Computed values

We ran HSE06+D3 on orthorhombic lead sulfide in Pnma and found that its total magnetic moment per atom is 0.0 Bohr magnetons per atom.